## PaInKCl6 [P-31c, trigonal]
r2SCAN+rVV10 results
magnetisation: 0.039 T

## Zn3BeS4 [P-43m]
r²SCAN results
gap slope with pressure: 64.4 meV/GPa
computed gap slope with log volume: -5.34 eV
computed least direct gap slope with log volume: -5.34 eV
hydrostatic bulk modulus: 82.9 GPa